formula & functional & remark & result \\
\hline
CuAlSe₂(101) [I-42d]/InP(110) [F-43m] stack & r²SCAN+rVV10 & - & work per unit area to separate the interface into two free surfaces 0.868 J/m2; closest atomic contact across the interface 2.16 angstrom; interface dipole (ID) 0.114 eV \\
Nb₃Si(100) [P4₂/n]/WSi₂(001) [I4/mmm] stack & r²SCAN+rVV10 & - & work per unit area to separate the interface into two free surfaces 4.15 J/m2; closest atomic contact across the interface 2.36 angstrom; work function difference (Nb₃Si minus WSi₂) -0.846 eV \\
BaTiO₃(010) [Amm2]/InS(010) [Pnnm] stack & r²SCAN+rVV10 & - & work per unit area to separate the interface into two free surfaces 1.03 J/m2; closest atomic contact across the interface 2.13 angstrom; interface dipole (ID) -2.36 eV \\
ZnTiO₃(0001) [R-3]/WS₂(0001) [P6₃/mmc] stack & r²SCAN+rVV10 & - & work per unit area to separate the interface into two free surfaces 0.534 J/m2; closest atomic contact across the interface 2.63 angstrom; interface dipole (ID) 0.620 eV \\
Immm Rb2PtS2(011) on Pmn21 Cu3AsS4(010) & r²SCAN+rVV10 & - & work per unit area to separate the interface into two free surfaces 0.425 J/m2; closest atomic contact across the interface 3.24 angstrom; interface dipole (ID) -2.06 eV \\
Ru(0001) [P6₃/mmc]/Cu₂HgSiTe₄(110) [I-42m] stack & r²SCAN+rVV10 & this method failed a lab check: work of separation & work per unit area to separate the interface into two free surfaces 2.37 J/m2 \\
GeSe(100) [Pnma]/MgO(100) [Fm-3m] stack & r²SCAN+rVV10 & - & work per unit area to separate the interface into two free surfaces 0.461 J/m2; closest atomic contact across the interface 3.00 angstrom; interface dipole (ID) 0.0170 eV \\
I-43m Pd16S7(110) on Fd-3m HfMo2(110) & r²SCAN+rVV10 & - & work per unit area to separate the interface into two free surfaces 4.35 J/m2; closest atomic contact across the interface 2.37 angstrom; work function difference (Pd₁₆S₇ minus HfMo₂) 0.983 eV \\
I-42d CuBS2(110) on Immm K2PtS2(001) & r²SCAN+rVV10 & - & work per unit area to separate the interface into two free surfaces 0.343 J/m2; closest atomic contact across the interface 3.06 angstrom; interface dipole (ID) 1.81 eV \\
P63/mmc Ru(10-10) on I-42d MgSiAs2(110) & r²SCAN+rVV10 & this method failed a lab check: work of separation & work per unit area to separate the interface into two free surfaces 2.98 J/m2 \\
IrGe(011) [Pnma]/Ho(10-10) [P6₃/mmc] stack & r²SCAN+rVV10 & - & work per unit area to separate the interface into two free surfaces 4.74 J/m2; closest atomic contact across the interface 2.80 angstrom; work function difference (IrGe minus Ho) 1.27 eV \\
R-3 Mo3Te4(01-12) on Pnma NiGe(001) & r²SCAN+rVV10 & - & work per unit area to separate the interface into two free surfaces 0.929 J/m2; closest atomic contact across the interface 2.40 angstrom; work function difference (Mo₃Te₄ minus NiGe) 0.545 eV \\